* YCu2Ga2 (P4/nmm), (100) surface, 8.1 Å film: mBEEF work function 4.2 eV
* hexagonal TaRh₃ intermetallic (P6₃/mmc, no. 194), (0001) face, 13.3 Å slab: GGA-PBEsol density of states within about 0.2 eV of the Fermi level 0.866 states/eV per atom